DFT results

formula; space group; case; functional; remark; result
Ir-Pt compound Ir₃Pt; P4/mmm; (110) face, film 7.7 angstroms in thickness; DFT-HSE06; -; density of states within about 0.2 eV of the Fermi level 0.968 states/eV per atom
Ti₃S (titanium sulfide); Cmcm; P incorporated on the S sublattice, 1 out of 6; N12; -; substitution energy -0.4 eV
Ca-Pt-Pd-Ga compound CaPtPdGa₂; I4̄m2; neutral Pd vacancy, 25-atom cell, μ_i = μ_i(pure element); SCAN; doubtful: it includes the strain energy of another functional's geometry; formation energy 1.2 eV
wolframite-type indium vanadate; -; Zn incorporated on the In sublattice, 1 out of 4; DFT-PBEsol; -; "net spin moment of the cell 0.968 μB; largest spin moment on one atom 0.132 μB"